Formula & Case & Method & top of the slab's occupied states referenced to vacuum before the step [eV] & Lowest unoccupied energy level of the starting slab with respect to vacuum [eV] & top of the slab's occupied states referenced to vacuum after the step once any gaseous product has left [eV] & Energy of the slab's lowest unoccupied state relative to the vacuum level after reaction and removal of any gas-phase product [eV] \\
\hline
α-cristobalite SiO2(101) with 4.9 single silanols per nm² & reaction O-AlMeCl* + OH → O-AlCl(CH2)* + H2O (hydrogen abstraction by a radical; following O-H* + AlMe2Cl → O-AlMeCl* + CH4; the grafted Al is bonded to one O and one OH of the surface), 1.63 nm² cell & r²SCAN+rVV10 & -7.32 & -1.82 & -6.10 & -2.96 \\